First-principles data

Ni (Fm-3m) by GGA-PBEsol (remark: not checked against measurements) => bulk ballistic conductance per unit area along [1-21] at 300 K 1.90 ×10¹⁵ S/m²